Calculated properties

We ran PW91 on cobalt ferrite (CoFe2O4) (Fd-3m) and found that its DOS within ~0.4 eV of EF is 0.715 states/eV per atom, its spin polarisation near the Fermi level is -93.60 % and its maximum spin magnetic moment on a single atom is 2.188 Bohr magnetons. When Nb3TaO8 (010) (Cmmm) (7.0 Å thick layer) is calculated with MACE-MPA-0 (machine-learned potential), the γ_surf is 0.82 J/m². As measured, Y2O3 (Ia-3) has a band gap of 5.6 eV (approximate). We ran HSE06 on Y2O3 (R-3c) and found that its computed largest eigenvalue gap in the neighborhood of the Fermi level is 6.037 eV and its computed occupied-unoccupied gap is 6.037 eV. When PbPtTh (P-62m) is calculated with r²SCAN, the a-axis lattice constant is 7.652 Å, the c lattice constant is 4.367 Å, the crystallographic density Dx is 14.27 g/cm3, the mean nearest-neighbour (NN) spacing is 2.949 Å and the average distance between Pt and its 9 nearest neighbours is 3.057 Å.